Q: What does ωB97M-V/SMD//B3LYP-D4 give for the first reaction intermediate formed when HF breaks the Si-Ge bond of Si(OH)₃-GeH₃ (a model cluster for SiGe) in water (3 further explicit waters, etchant at 1 mol/L, associative path; at this point: adduct)?
A: The Si-Ge Wiberg bond order (bond to the leaving group) is 0.85, the intrinsic atomic orbital charge on the central Si is 1.60 e, the intrinsic atomic orbital charge on the leaving Ge is 0.10 e and the Si-F Wiberg bond order (new bond) is 0.46.

Q: What does ωB97M-V/SMD//B3LYP-D4 give for the first transition state in the aqueous cleavage of the Si-Ge bond of SiH2(GeH3)-GeH3 (a cluster model of SiGe) by OH⁻ with N(CH3)4⁺ (3 further explicit waters, etchant at 1 mol/L, its parts already together, associative path; at this point: Si-O forms) (remark: a structure keeps a stray imaginary mode; the vibrations don't confirm a saddle)?
A: The Si-Ge Wiberg bond order (bond to the leaving group) is 0.98, the intrinsic atomic orbital charge on the central Si is 0.36 e, the intrinsic atomic orbital charge on the leaving Ge is 0.21 e and the Si-O Wiberg bond order (forming bond) is 0.17.

Task: estimate the ωB97M-V/SMD//B3LYP-D4 result for the intermediate in the aqueous oxidation of the Si-Ge bond of Si(GeH3)3-GeH3 (a cluster model of SiGe) by HO2⁻ (3 further explicit waters, etchant at 1 mol/L, multistep oxidation; at this point: adduct).
Answer: Si-Ge Wiberg bond order (bond to the leaving group) 0.92, intrinsic atomic orbital charge on the central Si 0.35 e, intrinsic atomic orbital charge on the leaving Ge 0.19 e and Si-O Wiberg bond order (new bond) 0.37

Q: What does ωB97M-V/SMD//B3LYP-D4 give for the first-formed intermediate in the aqueous reaction of HF₂⁻ with the SiGe model cluster Si(GeH₃)(OH)₂-GeH₃ that breaks the silicon–germanium bond (no further explicit waters, etchant at 1 mol/L, associative path; at this point: adduct)?
A: The Si-Ge Wiberg bond order (bond to the leaving group) is 0.88, the intrinsic atomic orbital charge on the central Si is 1.24 e, the intrinsic atomic orbital charge on the leaving Ge is 0.12 e and the Si-F Wiberg bond order (new bond) is 0.42.

Q: What does ωB97M-V/SMD//B3LYP-D4 give for the first transition state in the aqueous cleavage of the Si-Ge bond of Si(OSiH3)(GeH3)2-GeH3 (a cluster model of SiGe under its native oxide) by OH⁻ (3 further explicit waters, etchant at 1 mol/L, associative path; at this point: Si-O forms and H transfer)?
A: The Si-Ge Wiberg bond order (bond to the leaving group) is 0.96, the intrinsic atomic orbital charge on the central Si is 0.62 e, the intrinsic atomic orbital charge on the leaving Ge is 0.24 e and the Si-O Wiberg bond order (forming bond) is 0.10.

Q: What does ωB97M-V/SMD//B3LYP-D4 give for the first intermediate in the aqueous cleavage of the Si-Ge bond of Si(GeH3)2(OH)-GeH3 (a cluster model of SiGe) by OH⁻ (3 further explicit waters, etchant at 1 mol/L, associative path; at this point: adduct)?
A: The Si-Ge Wiberg bond order (bond to the leaving group) is 0.67, the intrinsic atomic orbital charge on the central Si is 0.92 e and the intrinsic atomic orbital charge on the leaving Ge is -0.04 e.

Task: estimate the ωB97M-V/SMD//B3LYP-D4 result for the second transition state in the aqueous oxidation of the Si-Ge bond of Si(OSiH3)(GeH3)2-GeH3 (a cluster model of SiGe under its native oxide) by H2O2 (3 further explicit waters, etchant at 1 mol/L, multistep oxidation; at this point: Ge-O forms, Si-Ge breaks, O-O breaks and 2 H transfers).
Answer: Si-Ge Wiberg bond order (bond to the leaving group) 0.63, intrinsic atomic orbital charge on the central Si 0.87 e and intrinsic atomic orbital charge on the leaving Ge 0.07 e

Q: What does ωB97M-V/SMD//B3LYP-D4 give for the first transition state in the aqueous oxidation of the Si-Ge bond of SiH2(GeH3)-GeH3 (a cluster model of SiGe) by H2O2 (3 further explicit waters, etchant at 1 mol/L, multistep oxidation; at this point: Si-O forms and 2 H transfers)?
A: The Si-Ge Wiberg bond order (bond to the leaving group) is 0.93, the intrinsic atomic orbital charge on the central Si is 0.53 e, the intrinsic atomic orbital charge on the leaving Ge is 0.16 e and the Si-O Wiberg bond order (forming bond) is 0.33.

Task: estimate the ωB97M-V/SMD//B3LYP-D4 result for the first transition state in the aqueous cleavage of the Si-Ge bond of Si(OSiH3)3-GeH3 (a cluster model of SiGe under its native oxide) by F⁻ (3 further explicit waters, etchant at 1 mol/L, associative path; at this point: Si-F forms).
Answer: Si-Ge Wiberg bond order (bond to the leaving group) 0.89, intrinsic atomic orbital charge on the central Si 1.54 e, intrinsic atomic orbital charge on the leaving Ge 0.17 e and Si-F Wiberg bond order (forming bond) 0.17

Task: estimate the ωB97M-V/SMD//B3LYP-D4 result for the first saddle point on the reaction path for Si–Ge bond rupture by HF in water-solvated Si(GeH₃)(OH)₂-GeH₃ (cluster model for SiGe) (3 further explicit waters, etchant at 1 mol/L, associative path; at this point: Si-F forms and 2 H transfers).
Answer: Si-Ge Wiberg bond order (bond to the leaving group) 0.90, intrinsic atomic orbital charge on the central Si 1.19 e, intrinsic atomic orbital charge on the leaving Ge 0.15 e and Si-F Wiberg bond order (forming bond) 0.28

Q: What does ωB97M-V/SMD//B3LYP-D4 give for the first transition state in the aqueous cleavage of the Si-Ge bond of Si(OSiH3)3-GeH3 (a cluster model of SiGe under its native oxide) by OH⁻ (3 further explicit waters, etchant at 1 mol/L, associative path; at this point: Si-O forms)?
A: The Si-Ge Wiberg bond order (bond to the leaving group) is 0.90, the intrinsic atomic orbital charge on the central Si is 1.53 e, the intrinsic atomic orbital charge on the leaving Ge is 0.18 e and the Si-O Wiberg bond order (forming bond) is 0.14.

Q: What does ωB97M-V/SMD//B3LYP-D4 give for the second transition state in the aqueous oxidation of the Si-Ge bond of SiH(GeH3)(OH)-GeH3 (a cluster model of SiGe) by HO2⁻ (3 further explicit waters, etchant at 1 mol/L, multistep oxidation; at this point: Ge-O forms, Si-Ge breaks, O-O breaks and H transfer)?
A: The Si-Ge Wiberg bond order (bond to the leaving group) is 0.59, the intrinsic atomic orbital charge on the central Si is 1.02 e and the intrinsic atomic orbital charge on the leaving Ge is 0.06 e.

Task: estimate the ωB97M-V/SMD//B3LYP-D4 result for the first-formed intermediate in the aqueous reaction of NH₂O⁻ with the SiGe model cluster Si(GeH₃)(OH)₂-GeH₃ that breaks the silicon–germanium bond (3 further explicit waters, etchant at 1 mol/L, associative path; at this point: adduct).
Answer: Si-Ge Wiberg bond order (bond to the leaving group) 0.66, intrinsic atomic orbital charge on the central Si 1.30 e and intrinsic atomic orbital charge on the leaving Ge -0.07 e

Q: What does ωB97M-V/SMD//B3LYP-D4 give for the intermediate in the aqueous oxidation of the Si-Ge bond of SiH2(GeH3)-GeH3 (a cluster model of SiGe) by ClO⁻ (3 further explicit waters, etchant at 1 mol/L, multistep oxidation; at this point: adduct)?
A: The Si-Ge Wiberg bond order (bond to the leaving group) is 0.78, the intrinsic atomic orbital charge on the central Si is 0.53 e, the intrinsic atomic orbital charge on the leaving Ge is 0.04 e and the Si-O Wiberg bond order (new bond) is 0.34.

Task: estimate the ωB97M-V/SMD//B3LYP-D4 result for the SiH(GeH₃)F-GeH₃ cluster model of SiGe at the second transition state of silicon–germanium bond scission by OH⁻ in aqueous medium (3 further explicit waters, etchant at 1 mol/L, associative path; at this point: Si-Ge breaks).
Answer: Si-Ge Wiberg bond order (bond to the leaving group) 0.33, intrinsic atomic orbital charge on the central Si 1.20 e and intrinsic atomic orbital charge on the leaving Ge -0.27 e

Q: What does ωB97M-V/SMD//B3LYP-D4 give for the second intermediate in the aqueous oxidation of the Si-Ge bond of Si(GeH3)2(OH)-GeH3 (a cluster model of SiGe) by H2O2 (3 further explicit waters, etchant at 1 mol/L, multistep oxidation; at this point: adduct)?
A: The Si-Ge Wiberg bond order (bond to the leaving group) is 0.77, the intrinsic atomic orbital charge on the central Si is 0.75 e and the intrinsic atomic orbital charge on the leaving Ge is 0.08 e.

Task: estimate the ωB97M-V/SMD//B3LYP-D4 result for the first transition state in the aqueous oxidation of the Si-Ge bond of SiH(SiH3)2-GeH3 (a cluster model of SiGe) by H2O2 (3 further explicit waters, etchant at 1 mol/L, multistep oxidation; at this point: Si-O forms and 2 H transfers).
Answer: Si-Ge Wiberg bond order (bond to the leaving group) 0.73, intrinsic atomic orbital charge on the central Si 0.33 e, intrinsic atomic orbital charge on the leaving Ge 0.00 e and Si-O Wiberg bond order (forming bond) 0.32

Task: estimate the ωB97M-V/SMD//B3LYP-D4 result for the second transition state of water attack on the SiGe model cluster Si(GeH₃)₂(OH)-GeH₃ in aqueous solution (Si–Ge cleavage pathway) (3 further explicit waters, in pure water, associative path; at this point: H transfer).
Answer: Si-Ge Wiberg bond order (bond to the leaving group) 0.64, intrinsic atomic orbital charge on the central Si 0.90 e and intrinsic atomic orbital charge on the leaving Ge -0.08 e

Q: What does ωB97M-V/SMD//B3LYP-D4 give for the first-formed intermediate in the aqueous reaction of HF₂⁻ with the SiGe model cluster SiH₂(OH)-Ge(SiH₃)₃ that breaks the silicon–germanium bond (3 further explicit waters, etchant at 1 mol/L, associative path; at this point: adduct)?
A: The Si-Ge Wiberg bond order (bond to the leaving group) is 0.88, the intrinsic atomic orbital charge on the central Si is 0.99 e, the intrinsic atomic orbital charge on the leaving Ge is -0.34 e and the Si-F Wiberg bond order (new bond) is 0.38.

Task: estimate the ωB97M-V/SMD//B3LYP-D4 result for the first saddle point along the reaction coordinate for Si–Ge cleavage by HF₂⁻ in water (SiGe modeled as a SiH₃-GeH₃ cluster) (3 further explicit waters, etchant at 1 mol/L, associative path; at this point: Si-F forms).
Answer: Si-Ge Wiberg bond order (bond to the leaving group) 0.88, intrinsic atomic orbital charge on the central Si 0.60 e, intrinsic atomic orbital charge on the leaving Ge 0.09 e and Si-F Wiberg bond order (forming bond) 0.19

Q: What does ωB97M-V/SMD//B3LYP-D4 give for transition state 3 in the aqueous-phase Si–Ge scission of the SiGe model cluster SiH(SiH₃)₂-GeH₃ by HF (3 further explicit waters, etchant at 1 mol/L, associative path; at this point: H transfer)?
A: The Si-Ge Wiberg bond order (bond to the leaving group) is 0.04, the intrinsic atomic orbital charge on the central Si is 0.71 e and the intrinsic atomic orbital charge on the leaving Ge is -0.24 e.

Task: estimate the ωB97M-V/SMD//B3LYP-D4 result for the second transition state in the aqueous oxidation of the Si-Ge bond of SiH2(GeH3)-GeH3 (a cluster model of SiGe) by H2O2 (3 further explicit waters, etchant at 1 mol/L, multistep oxidation; at this point: Ge-O forms, Si-Ge breaks, O-O breaks and H transfer).
Answer: Si-Ge Wiberg bond order (bond to the leaving group) 0.66, intrinsic atomic orbital charge on the central Si 0.61 e and intrinsic atomic orbital charge on the leaving Ge 0.07 e

Q: What does ωB97M-V/SMD//B3LYP-D4 give for the second transition state in the aqueous oxidation of the Si-Ge bond of SiH(OH)2-GeH3 (a cluster model of SiGe) by H2O2 (3 further explicit waters, etchant at 1 mol/L, multistep oxidation; at this point: 2 H transfers)?
A: The Si-Ge Wiberg bond order (bond to the leaving group) is 0.83, the intrinsic atomic orbital charge on the central Si is 1.28 e and the intrinsic atomic orbital charge on the leaving Ge is 0.11 e.

Q: What does ωB97M-V/SMD//B3LYP-D4 give for the first transition state in the aqueous cleavage of the Si-Ge bond of SiF3-GeH3 (a cluster model of SiGe) by HF (3 further explicit waters, etchant at 1 mol/L, associative path; at this point: Si-F forms and 2 H transfers)?
A: The Si-Ge Wiberg bond order (bond to the leaving group) is 0.93, the intrinsic atomic orbital charge on the central Si is 1.69 e, the intrinsic atomic orbital charge on the leaving Ge is 0.20 e and the Si-F Wiberg bond order (forming bond) is 0.12.